GFN1-xTB (tight binding) run on SnSi5Ge6 in C2, +2% biaxial strain in the (010) plane (remark: doubtful: the gap is so narrow that the bands may be inverted) finished: directionally averaged hole effective mass (harmonic mean) = 0.175 mₑ